First-principles data

Compound & Space group & System & Theory & Remark & Result \\
\hline
Fe7Co5Ni2 & P4/mmm & - & DFT-LDA & - & near-Fermi-level density of states (DOS, window half-width ≈ 0.4 eV) 1.232 states/eV per atom; spin polarization near the Fermi level -72.38 %; maximum local spin moment 2.656 μB \\
SrO2 & Cmcm & (100) surface, 12.9 Å film & r2SCAN meta-GGA & - & γ_surf 0.44 J m⁻² \\
V2Ir3Zn & P4/mmm & neutral vanadium vacancy, simulation box of 24 atoms & r2SCAN meta-GGA & - & near-Fermi-level density of states (DOS, window half-width ≈ 0.4 eV) 0.695 states/eV per atom \\
HgAsP & R3m & (11-20) face, film 5.2 angstroms in thickness & r2SCAN meta-GGA & - & γ_surf 0.31 J m⁻² \\
Hf2InB2 & Cmmm & - & MS0 & doubtful: it includes the strain energy of another functional's geometry & E_f -0.60 eV/atom \\
Na2PtS2 & Immm & (010) face, film 9.9 angstroms in thickness & HISS+SOC & - & E_vac − E_CBM 4.41 eV \\
ScAgSe2 & P2_12_12_1 & - & optPBE-vdW & - & cell volume per atom 22.9 Å³ per atom \\
AlB2-type thorium disilicide & - & neutral Th vacancy, simulation box of 24 atoms & HSE06 hybrid DFT & doubtful & near-Fermi-level density of states (DOS, window half-width ≈ 0.4 eV) 0.473 states/eV per atom \\
IrRhZnIn & P-43m & - & r2SCAN meta-GGA & - & longitudinal sound speed in the polycrystalline material 4.868 km s⁻¹; vt (polycrystal) 2.539 km s⁻¹; ΘD (elastic) 343.0 K \\
Mo3SiGe5 & C2 & - & vdW-DF3-opt1 & - & E_f -0.16 eV/atom \\
CuRhCo12Pd2 & Imm2 & - & GGA-PBEsol & - & magnetic moment 1.36 Bohr magnetons per atom \\
In4PAs3 & Pmn2_1 & (010) face, film 17.1 angstroms in thickness & HISS & - & ionization energy 5.51 eV \\
VPd2Cu & - & (110)-oriented slab, ~8 Å thick & GGA-PBEsol & - & a-axis length 3.839 angstrom; lattice constant b 7.233 angstrom; mean distance to the closest neighbouring atom 2.529 angstrom; vertical height h between the lowest and highest atoms 5.840 angstrom \\
BaSrTl2I6 & R3 & Te incorporated on the I sublattice (site 1 of 2), doped with 8.33% tellurium & HSE06 hybrid DFT & - & calculated largest energy gap near the Fermi level 2.801 eV; calculated energy separation between the highest filled and lowest empty states 0.994 eV; net magnetic moment of the simulation cell (spin only) 1 μB; maximum local spin moment 0.707 μB \\
NaZrS2 & R-3m & (11-20) face, film 3.6 angstroms in thickness & GGA-PBEsol & - & γ_surf 0.77 J m⁻² \\
V4GaGeC2 & P-6m2 & (11-20) surface, 4.4 Å film & GGA-PBEsol & - & work function φ 3.98 eV \\
Cu4BiP10 & R3m & Sn incorporated on the Bi sublattice, substituted fraction x = 1/4 & HSE06 hybrid DFT & - & ΔE_sub -0.86 eV \\
Ca3Mg2Ag & P4/mmm & neutral Mg-on-Ag antisite, simulation box of 24 atoms & HSE06 hybrid DFT & - & near-Fermi-level density of states (DOS, window half-width ≈ 0.4 eV) 0.663 states/eV per atom \\
SrScPt2In & I-4m2 & Zr incorporated on the Sc sublattice, substituted fraction x = 1/5 & GGA-PBEsol & - & near-Fermi-level density of states (DOS, window half-width ≈ 0.4 eV) 0.676 states/eV per atom \\
Ta3Rh & Pm-3n & neutral Ta-on-Rh antisite, simulation box of 32 atoms & MGGAC & - & near-Fermi-level density of states (DOS, window half-width ≈ 0.4 eV) 0.611 states/eV per atom \\
Fe3Co3Ni & I4mm & (110) surface, 6.9 Å film & EAM (force field) & - & γ_surf 1.82 J m⁻² \\
In6Ga2TeSe7 & - & sheet & r2SCAN+D3(BJ) & doubtful & E_vac − E_CBM 4.04 eV \\
MnAu2Zn & Fm-3m & (110) face, film 4.4 angstroms in thickness & r2SCAN meta-GGA & doubtful & spin polarization near the Fermi level -22.16 % \\
Mg3CuAl3Ge2 & P31m & Ni incorporated on the Ge sublattice, substituted fraction x = 1/6 & GGA-PBEsol & - & near-Fermi-level density of states (DOS, window half-width ≈ 0.4 eV) 0.277 states/eV per atom \\
NbPt12Zn3 & P4/mmm & Al incorporated on the Pt sublattice (site 1 of 5), substituted fraction x = 1/24 & r2SCAN+SOC & - & near-Fermi-level density of states (DOS, window half-width ≈ 0.4 eV) 0.621 states/eV per atom \\
MgCd2STeSe & C2/c & - & r2SCAN meta-GGA & doubtful: the cell and its end members may not have kept one structure & enthalpy of mixing ΔH_mix from the Immm end members MgCd2SSe2 and MgCd2STe2 9.142 meV per atom \\
CsK2At3 & P-3m1 & (10-10) face, film 4.5 angstroms in thickness & DFT-LDA & - & calculated E_gap 2.39 eV \\
Zr4TaC4 & I4/m & (100) face, film 10.9 angstroms in thickness & GGA-PBEsol & - & work function φ 3.37 eV \\
PdAuSn6Sb2 & C2 & (100) face, film 5.8 angstroms in thickness & HSE06 hybrid DFT & doubtful: the cells may differ in a second way, such as a distortion that only some of them made, so their differences needn't come from the stated change & work function φ 3.93 eV \\
ScHfMo4 & F-43m & - & r2SCAN+D3(BJ)-ATM+SOC & - & near-Fermi-level density of states (DOS, window half-width ≈ 0.4 eV) 0.780 states/eV per atom \\
LuMn6Sn6 & P6/mmm & Pb substituting for Sn (site 2 of 3), 1 in 18 & r2SCAN+rVV10 & doubtful: it includes the strain energy of another functional's geometry & ΔE_sub 0.48 eV \\
ZrRh5Al4 & - & (101) film, about 9 Å thick (on the ordered crystal's own axes), with Mg for the outermost Al & HSEsol & - & work function φ 3.57 eV \\